We ran ωB97M-V/SMD//B3LYP-D4 on Ge-Si bond oxidation in an aqueous medium with H2O2 as the oxidizing agent (SiGe represented by a Ge(GeH3)(SiH3)(OH)-SiH3 cluster) (3 further explicit waters, etchant at 1 mol/L, multistep oxidation) (remark: this method missed its lab check; the change with temperature is unreliable; ωB97M-V's barriers for Ge and SiGe are far above those from measured etch rates) and found that its activation free energy at 80 °C (largest rise from the reactants or any earlier minimum) is 97.0 kJ/mol and its common logarithm of the transition-state theory (TST) rate per bond per second in 1 molar etchant at 80 °C is -1.5.
When the SiH2(OH)-Ge(SiH3)3 + CH3C(O)OOH reaction in water (Si-Ge bond oxidation, cluster model of SiGe) (3 further explicit waters, etchant at 1 mol/L, multistep oxidation) is calculated with ωB97M-V/SMD//B3LYP-D4 (remark: this method missed its lab check; the change with temperature is unreliable; ωB97M-V's barriers for Ge and SiGe are far above those from measured etch rates), the activation free energy at 80 °C (largest rise from the reactants or any earlier minimum) is 87.4 kJ/mol and the common logarithm of the transition-state theory (TST) rate per bond per second in 1 molar etchant at 80 °C is -0.1.
We ran ωB97M-V/SMD//B3LYP-D4 on Si–Ge oxidation by HO2⁻(aq) in SiGe modeled as the Si(GeH3)2(OH)-GeH3 cluster (3 further explicit waters, etchant at 1 mol/L, multistep oxidation) (remark: this method missed its lab check; the change with temperature is unreliable; ωB97M-V's barriers for Ge and SiGe are far above those from measured etch rates) and found that its activation free energy at 80 °C (largest rise from the reactants or any earlier minimum) is 37.9 kJ/mol and its common logarithm of the transition-state theory (TST) rate per bond per second in 1 molar etchant at 80 °C is 7.3.
When the aqueous cleavage of the Ga-O bond of Ga(OH)2(H2O)-OZn(OH)(H2O)2 (a cluster model of an oxide of In, Ga, Zn or Sn, such as IGZO or ITO) by H2O2 (keeping its O-O bond) (3 further explicit waters, etchant at 1 mol/L, a path on which the metal first binds the new group) is calculated with ωB97M-V/SMD//B3LYP-D4 (remark: this method missed its lab check; the change with temperature is unreliable; the metal has fewer neighbors than in many solids, so may react far more easily than its film; the metal may hold too few waters; ωB97M-V's barriers on metals are below measured ones; forms with a further bridge, which can be much lower, were left out), the activation free energy at 80 °C (largest rise from the reactants or any earlier minimum) is 55.2 kJ/mol and the common logarithm of the transition-state theory (TST) rate per bond per second in 1 molar etchant at 80 °C is 4.7.
We ran ωB97M-V/SMD//B3LYP-D4 on ethylenediamine-assisted hydrolysis of the Si–Ge bond in SiH2(GeH3)-GeH3 (SiGe cluster model) in aqueous solution (3 further explicit waters, etchant at 1 mol/L, associative path) (remark: this method missed its lab check; the change with temperature is unreliable; ωB97M-V's barriers for Ge and SiGe are far above those from measured etch rates) and found that its activation free energy at 80 °C (largest rise from the reactants or any earlier minimum) is 79.8 kJ/mol and its common logarithm of the transition-state theory (TST) rate per bond per second in 1 molar etchant at 80 °C is 1.1.
We ran ωB97M-V/SMD//B3LYP-D4 on the Si-O bond-breaking step in wet etching of low-k SiCOH (modeled by the Si(CH3)(OH)2-OH cluster) by aqueous HF2⁻ (3 further explicit waters, etchant at 1 mol/L, associative path) (remark: this method missed its lab check; the change with temperature is unreliable) and found that its activation free energy at 80 °C (largest rise from the reactants or any earlier minimum) is 74.5 kJ/mol and its common logarithm of the transition-state theory (TST) rate per bond per second in 1 molar etchant at 80 °C is 1.8.
When the aqueous oxidation of the Si-Si bond of Si(GeH3)(SiH3)(OH)-SiH3 (a cluster model of SiGe) by peracetic acid (3 further explicit waters, etchant at 1 mol/L, multistep oxidation) is calculated with ωB97M-V/SMD//B3LYP-D4 (remark: this method missed its lab check; the change with temperature is unreliable), the activation free energy at 80 °C (largest rise from the reactants or any earlier minimum) is 102.3 kJ/mol and the common logarithm of the transition-state theory (TST) rate per bond per second in 1 molar etchant at 80 °C is -2.3.
When Si–Ge oxidation by HO2⁻(aq) in SiGe modeled as the SiH2F-GeH3 cluster (3 further explicit waters, etchant at 1 mol/L, multistep oxidation) is calculated with ωB97M-V/SMD//B3LYP-D4 (remark: this method missed its lab check; the change with temperature is unreliable; another path, with a much lower barrier, may be taken instead; ωB97M-V's barriers for Ge and SiGe are far above those from measured etch rates), the activation free energy at 80 °C (largest rise from the reactants or any earlier minimum) is 36.6 kJ/mol and the common logarithm of the transition-state theory (TST) rate per bond per second in 1 molar etchant at 80 °C is 7.4.
We ran ωB97M-V/SMD//B3LYP-D4 on H2PO4⁻ attack on a TaO(OH)2-OTaO(OH)2 cluster representing Ta2O5 with Ta–O bond rupture in aqueous medium (3 further explicit waters, etchant at 1 mol/L, a path on which the metal first binds the new group) (remark: this method missed its lab check; the change with temperature is unreliable; rough, as its top isn't a saddle; the metal has fewer neighbors than in many solids, so may react far more easily than its film; the metal may hold too few waters; ωB97M-V's barriers on metals are below measured ones; forms with a further bridge, which can be much lower, were left out) and found that its activation free energy at 80 °C (largest rise from the reactants or any earlier minimum) is 57.8 kJ/mol, its common logarithm of the transition-state theory (TST) rate per bond per second in 1 molar etchant at 80 °C is 4.3, its activation free energy at 160 °C (largest rise from the reactants or any earlier minimum) is 59.8 kJ/mol and its common logarithm of the transition-state theory (TST) rate per bond per second in 1 molar etchant at 160 °C is 5.7.
When Si–O bond cleavage in the silicon oxynitride cluster model Si(NH2)2(OH)-OSiH3 by OH⁻ in aqueous solution (3 further explicit waters, etchant at 1 mol/L, associative path) is calculated with ωB97M-V/SMD//B3LYP-D4 (remark: this method missed its lab check; the change with temperature is unreliable), the activation free energy at 80 °C (largest rise from the reactants or any earlier minimum) is 62.9 kJ/mol and the common logarithm of the transition-state theory (TST) rate per bond per second in 1 molar etchant at 80 °C is 3.6.
We ran ωB97M-V/SMD//B3LYP-D4 on the aqueous cleavage of the Si-Si bond of SiH2(SiH3)-SiH3 (a cluster model of silicon) by H2F3⁻ (3 further explicit waters, etchant at 1 mol/L, associative path) (remark: this method missed its lab check; the change with temperature is unreliable) and found that its activation free energy at 80 °C (largest rise from the reactants or any earlier minimum) is 109.7 kJ/mol and its common logarithm of the transition-state theory (TST) rate per bond per second in 1 molar etchant at 80 °C is -3.4.
We ran ωB97M-V/SMD//B3LYP-D4 on NH3-facilitated water attack on cluster-modeled AlN (Al(OH)2(H2O)-NHAl(OH)2(H2O)) with Al-N bond rupture in an aqueous medium (3 further explicit waters, etchant at 1 mol/L, hydrolysis) (remark: this method missed its lab check; the change with temperature is unreliable; the metal has fewer neighbors than in many solids, so may react far more easily than its film; the metal may hold too few waters; ωB97M-V's barriers on metals are below measured ones; forms with a further bridge, which can be much lower, were left out) and found that its activation free energy at 80 °C (largest rise from the reactants or any earlier minimum) is 53.2 kJ/mol and its common logarithm of the transition-state theory (TST) rate per bond per second in 1 molar etchant at 80 °C is 5.0.
We ran ωB97M-V/SMD//B3LYP-D4 on the solution-phase Si-Si bond oxidation of Si(SiH3)2(OH)-SiH3 (Si cluster model, oxidizer: Cl2, solvent: water) (3 further explicit waters, etchant at 1 mol/L, one-step oxidation) (remark: this method missed its lab check; the change with temperature is unreliable) and found that its activation free energy at 80 °C (largest rise from the reactants or any earlier minimum) is 84.0 kJ/mol and its common logarithm of the transition-state theory (TST) rate per bond per second in 1 molar etchant at 80 °C is 0.4.
When the aqueous cleavage of the Al-O bond of Al(OH)2(H2O)-OAl(OH)2(H2O) (a cluster model of Al2O3) by HO2⁻ (keeping its O-O bond) (3 further explicit waters, etchant at 1 mol/L, a path on which the metal first binds the new group) is calculated with ωB97M-V/SMD//B3LYP-D4 (remark: this method missed its lab check; the change with temperature is unreliable; the metal has fewer neighbors than in many solids, so may react far more easily than its film; the metal may hold too few waters; ωB97M-V's barriers on metals are below measured ones; forms with a further bridge, which can be much lower, were left out), the activation free energy at 80 °C (largest rise from the reactants or any earlier minimum) is 50.1 kJ/mol and the common logarithm of the transition-state theory (TST) rate per bond per second in 1 molar etchant at 80 °C is 5.5.
We ran ωB97M-V/SMD//B3LYP-D4 on the aqueous cleavage of the Si-O bond of Si(OH)3-OSi(OH)3 (a cluster model of SiO2) by water (helped by NH4⁺) (3 further explicit waters, etchant at 1 mol/L, associative path) (remark: this method missed its lab check; the change with temperature is unreliable) and found that its activation free energy at 80 °C (largest rise from the reactants or any earlier minimum) is 97.4 kJ/mol and its common logarithm of the transition-state theory (TST) rate per bond per second in 1 molar etchant at 80 °C is -1.5.
When the aqueous cleavage of the Ge-Ge bond of GeH2(GeH3)-GeH3 (a cluster model of germanium) by HF with HCl (3 further explicit waters, etchant at 1 mol/L, its parts already together, direct path with no adduct) is calculated with ωB97M-V/SMD//B3LYP-D4 (remark: this method missed its lab check; the change with temperature is unreliable; ωB97M-V's barriers for Ge and SiGe are far above those from measured etch rates), the activation free energy at 80 °C (largest rise from the reactants or any earlier minimum) is 171.3 kJ/mol and the log10 k (Eyring, per bond, k in s⁻¹, 80 °C, 1 M preassociated etchant) is -12.5.